thermal MoF6/SiH4/H2 ALD of MoSi2 on tetragonal MoSi2(110) with Mo/Si termination, doses: 10 Pa for 2 s then 100 Pa for 10 s then 100 Pa for 10 s, with 5 s purges | a mean-field microkinetic model on r2SCAN+rVV10//rev-vdW-DF2 (worse than guessing on published processes) (remark: this model missed its lab check; some by-products' volatility is assumed; saturation is unsure, as dense layers rebuild the surface; a dose's limit may be the assumed depth at some temperatures) | lower bound of the atomic layer deposition temperature window, scanned over 50–400 °C 250 °C | upper bound of the ALD temperature window, 50–400 °C scan 400 °C
Ru(acac)3/O3 thermal ALD of Ru on the Ru(10-11) substrate with an extra H2 step ending each cycle, doses: 10 Pa for 2 s then 100 Pa for 10 s then 100 Pa for 10 s, with 5 s purges, acac: acetylacetonate | a mean-field microkinetic model on rev-vdW-DF2 (worse than guessing on published processes) (remark: this model missed its lab check; the precursor already loosens a ligand as it lands; the model has no sink for the precursor's carbon, so any that stays limits growth; saturation is unsure, as dense layers rebuild the surface; the precursor may go on decomposing, so the real window may end far lower; the film may be impure) | lower bound of the atomic layer deposition temperature window, scanned over 50–400 °C 150 °C
thermal ALD of Ni on Ni(111) from Ni(EtCp)2, then NH3, then H2, doses: 10 Pa for 2 s then 100 Pa for 10 s then 100 Pa for 10 s, with 5 s purges | a mean-field microkinetic model on r2SCAN+rVV10//rev-vdW-DF2 (worse than guessing on published processes) (remark: this model missed its lab check; the model has no sink for the precursor's carbon, so any that stays limits growth) | lower bound of the atomic layer deposition temperature window, scanned over 50–400 °C 400 °C